Calculated properties

Compound  Space group  Case  Theory  Remark  Result
rhombohedral HfZn3Ga3  #166  -  r2SCAN+SOC  -  DOS within ~0.4 eV of EF 0.263 states/eV per atom
rhombohedral PdCu6  #166  neutral vacant Pd site, supercell of 28 atoms  HSEsol  -  DOS within ~0.4 eV of EF 0.222 states/eV per atom
monoclinic Y2Pt6P  #12  -  DFT-PBEsol  -  DOS within ~0.4 eV of EF 0.377 states/eV per atom
monoclinic Fe4Ir3Ni  #12  substitutional Co impurity at the Fe site, substituted fraction x = 1/16  DFT-HSE06  not the ground state  DOS within ~0.4 eV of EF 0.427 states/eV per atom; spin polarisation of the electronic states near the Fermi level -32.50 %; net μ_spin per cell 61.53 μB; maximum site-projected spin moment 3.412 μB
trigonal Ru2Ni5Ge2Si2  #156  -  optB86b-vdW  -  DOS within ~0.4 eV of EF 0.588 states/eV per atom
trigonal MgYIn  #157  substitutional Cd impurity at the Mg site, substituted fraction x = 1/9  DFT (LDA)  -  DOS within ~0.4 eV of EF 0.319 states/eV per atom
monoclinic Sr6ZnIn  #12  substitutional K impurity at the Sr site (12-fold site), substituted fraction x = 1/24  DFT-r2SCAN  -  DOS within ~0.4 eV of EF 0.868 states/eV per atom
Hf2TiSe6  -  sheet  DFT-PBEsol  -  DOS within ~0.4 eV of EF 0.276 states/eV per atom